Simulation summary

Crystal & Case & Method & Remark & Core-level B 1s binding energy (from the vacuum level of the adsorbate-free surface, calibrated to one measured line) [eV] \\
\hline
fluorinated hexagonal (wurtzite) ZnO(10-10) with a surface F density of 11.9 nm⁻² & B atom (in BCl2; bonded to 2 Cl, and to O of the surface) of reacted BCl3 (split into BCl2 (on O) and Cl (on Zn)), adsorbate coverage of 0.75 per nm² & PBEsol ΔSCF on r2SCAN+rVV10 geometries & its lab check passed, but had no case like this; the surface is metastable, as it has a lower form; other products may be lower & 199.33 \\